Calculated properties

MoTiS₃Te (P3m1); vdW-DF2 (remark: doubtful); spin polarization near E_F 7.33 %
Pt3Au2Cu, (100) film, about 9 Å thick (on the ordered crystal's own axes), with Ni for the outermost Au; GGA-PBEsol; spin polarization near E_F -49.75 %; max. atomic spin moment m_s 0.913 Bohr magnetons
Mn₃Ba₂As₂O₂ (I-4m2), tellurium substitutional on arsenic, 1 out of 8; r²SCAN (remark: doubtful: the average over energy may be far from the value at the Fermi level itself, and can even change the other way); spin polarization near E_F -22.85 %
FeCo3 (P-6m2), (11-20) surface, 7.4 Å film; GGA-PBEsol (remark: doubtful); spin polarization near E_F -69.86 %
B2 RhFe(110) surface (Pm-3m), 12.6 Å thin film; GGA-PBEsol; spin polarization near E_F -65.95 %; max. atomic spin moment m_s 3.226 Bohr magnetons
Heusler FeCo2Ge (Fm-3m), (110) surface, 8.0 Å film; GGA-PBEsol; spin polarization near E_F -20.92 %; max. atomic spin moment m_s 2.912 Bohr magnetons
bcc Fe (Im-3m), (111) surface, 7.4 Å film; GGA-PBE; spin polarization near E_F -8.34 %; max. atomic spin moment m_s 2.791 Bohr magnetons
Ni(001) surface, 5.3 Å thin film; r²SCAN; spin polarization near E_F -78.92 %; max. atomic spin moment m_s 0.857 Bohr magnetons